1. orthorhombic TiSiO₄ (Cmmm): HSE03 theoretical VBM–CBM gap 2.40 eV
2. monoclinic TiCl₄ (P2/c): HSE03 theoretical VBM–CBM gap 3.43 eV